Calculated properties

With GGA-PBEsol, we obtain for Ruddlesden-Popper Ca5Sn4O13 (stress-free, space group Cmc21, the ideal Ruddlesden-Popper cell's axes a ≤ b) (remark: not checked against measurements) an average polar shift of Sn in the a direction of 0.013 Å, an average Sn polar off-centering along b of 0.013 Å, an avg. Sn polar shift ∥ c of 0.000 Å and a P_ion (formal charges) of 6.8 μC/cm². With HISS, we obtain for the N(O) defect in bixbyite scandium oxide (net spin 1 μB at charge +4 and 2 μB at charge +3, in a metastable form at charge +4) (remark: may be a broken-symmetry spin state; one charge is never the lowest (negative U); an unsure charge correction; such values missed their lab check) a vertical emission energy for radiative capture of an electron by the defect in charge state +4 of 4.58 eV and a vertical hole photoionization energy of the defect in charge state +4 of 2.07 eV. Calculations on SiMe3(OMe) adsorbed on Si(111), with one H on each top Si atom (coverage 0.87 per nm², intact) with r2SCAN+rVV10 yield an E_def(surface) of 0.00 eV, an E_def(adsorbate) of 0.00 eV, an interaction energy between the deformed adsorbate and the deformed surface of -0.30 eV and a nonlocal correlation contribution to the adsorption energy (dispersion) of -0.26 eV. Calculations on the (Li(Zn)–Li(Zn)) defect complex in ZnSe (zinc selenide) (charge 0, Cs symmetry, local vibrational mode: the 2nd highest of 4) with HSE06 at r2SCAN's lattice yield a vibrational wavenumber in the harmonic approximation using a cell with 64 sites and a single k point of 425 cm^-1. With PBEsol on HSE06 geometries, we obtain for an O vacancy (charge 0; 0.6 Å into the amorphous SiO2 from the interface; nearest its centre are Si at 1.3 Å, Hf at 2.1 Å and O at 2.4 Å) in a stack of monoclinic HfO2(001) on amorphous SiO2 (remark: atoms' shifts narrowly missed their lab check; one small model of the interface) a defect-induced initial-state O 1s binding-energy shift for one atom 2.7 Å from the defect center (2nd highest value among 3 site types at that distance) of -0.28 eV, a defect-induced initial-state O 1s binding-energy shift for one atom 2.7 Å from the defect center (highest value among 3 site types at that distance) of 0.10 eV, a defect-induced initial-state Si 2p CLS of a single atom at 2.8 Å from the centre of the defect of -0.03 eV, a defect-induced initial-state O 1s CLS of a single atom at 2.8 Å from the centre of the defect of -0.01 eV, a defect-induced initial-state O 1s CLS of a single atom at 3.0 Å from the centre of the defect of 0.12 eV and an average initial-state O 1s BE shift due to the defect for 2 atoms 3.1 Å from its center of 0.03 eV. Calculations on a single Ru-for-Si substitution 2.1 Å under the terminating Sc plane of ScSi(010) (axes c < a < b) with r2SCAN+rVV10 on rescaled rev-vdW-DF2 geometries (remark: the same calculation in rev-vdW-DF2 missed its lab check on pure metals; run without spin, though it may be magnetic; reference state: run without spin, though it may be magnetic) yield an energy of the impurity at this site relative to the same kind of site 5.4 Å deep (negative means more stable here) of -0.20 eV. With HSE06 ΔSCF on r2SCAN+rVV10 geometries, we obtain for an O atom (in AlClHO; bonded to H and Al; accepting an H bond from O) of the adsorbed product of the step O-AlCl2* + H2O → O-AlCl(OH)* + HCl (earlier: AlCl3 monomer binds at O-H and loses Cl as HCl) on hydroxylated hexagonal La2O3(0001), with 10.0 OH per nm² (coverage 0.83 per nm²) (remark: not checked against measurements; one of several forms of this termination; the surface is metastable, as it has a lower form; the product may have lower forms; a little less sure, as it converged slowly) an O 1s XPS peak shift in binding energy, referenced to O with 2 bonded H neighbours in H2O vapour of -4.32 eV. Calculations on a Ga atom (bonded to 4 O; 3.99 Å from the defect) at interstitial H (charge +1; as a hydroxyl; nearest metals Zn at 2.3 Å, Zn at 2.4 Å, Ga at 2.4 Å, Ga at 2.5 Å and In at 3.0 Å) in amorphous mixed oxide of indium, gallium and zinc in the atomic proportions 2:3:1 with r²SCAN (remark: not checked against measurements; a learned potential made the glass; without the cell's charged background, about 0.2 eV higher per unit of positive charge; with the core hole its sign may differ) yield an initial-state contribution to the Ga 1s binding energy shift from the average over Ga atoms in the defect-free film of -0.22 eV and an initial-state Ga 1s core-level binding energy shift relative to the same atom in the defect-free structure of 0.06 eV.